First-principles data

crystal, symmetry, case, method, electron effective mass [mₑ]
In5GaTe2Se4, -, "sheet, +3% biaxial strain in its plane", revPBE, 0.18
C5Si, P3m1, +1.5% biaxial strain in the (0001) plane, PBE+D3(BJ), 0.43